V_O + H near the interface of a-ZrO$_2$ on a-Al$_2$O$_3$, 1.9 Å into the a-Al$_2$O$_3$ from interface 1; TASK (remark: one site in one model; the passivant doesn't stay bonded at the defect; includes a wider rearrangement of the stack; the same calculation in HSE06 missed its lab check); transition level above valence band of amorphous ZrO2 (+3/+1) 2.42 eV